Calculated properties

optB88-vdW//r2SCAN+rVV10 predicts that Si(NCO)4 adsorbed on a full inhibitor layer of (dimethylamino)trimethylsilane (bound by SiMe3(NMe2) + H* → SiC3H9* + C2H7N; 2.8 per nm²), less one molecule per cell, on a-SiO2 with an OH site density of 4.1 sites/nm² (1.45 nm² cell) (remark: not checked against measurements; one patch of a glass that a learned potential made; the slab has a lower form) has a molecular adsorption energy (negative if bound) of -1.10 eV. HSE06-D3(BJ)//r2SCAN+rVV10 predicts that trichloro(cyclopentadienyl)hafnium adsorbed on a full inhibitor layer of acetylacetone (enol) (bound by Hacac + OH* → C5H7O2* + H2O; 3.3 per nm²) on a-HfO2 with an OH site density of 6.7 sites/nm² (1.19 nm² cell) (remark: not checked against measurements; one patch of a glass that a learned potential made) has a molecular adsorption energy (negative if bound) of -0.71 eV. rev-vdW-DF2//r2SCAN+rVV10 predicts that RuO4 adsorbed on a full inhibitor layer of butanal (bound by butanal → C4H7O* + ½ H2; 5.6 per nm²), less one molecule per cell, on bare (100) face of TiN (1.78 nm² cell) (remark: not checked against measurements) has a molecular adsorption energy (negative if bound) of -2.04 eV. rev-vdW-DF2//r2SCAN+rVV10 predicts that bis(2,4-dimethylpentadienyl)ruthenium adsorbed on a full inhibitor layer of butanethiol (bound by BuSH → C4H9S* + ½ H2; 6.1 per nm²), less one molecule per cell, on bare Cu(111) (1.48 nm² cell) (remark: not checked against measurements) has a molecular adsorption energy (negative if bound) of -0.53 eV. optB88-vdW//r2SCAN+rVV10 gives tris(acetylacetonato)rhodium adsorbed on a full inhibitor layer of aniline (bound by aniline → C6H6N* + ½ H2; 1.9 per nm²), less one molecule per cell, on pristine Ru(0001) (1.57 nm² cell) (remark: not checked against measurements) a molecular adsorption energy (negative if bound) of -1.46 eV. optB88-vdW//r2SCAN+rVV10 gives Hf(NO3)4 adsorbed on a full inhibitor layer of butanethiol (bound by BuSH → C4H9S* + ½ H2; 6.1 per nm²), less one molecule per cell, on pristine W(110) (1.48 nm² cell) (remark: not checked against measurements; the adsorbed precursor is ionized, so this holds only at about one per cell; the reference layer relaxed to a lower form) a molecular adsorption energy (negative if bound) of -1.34 eV.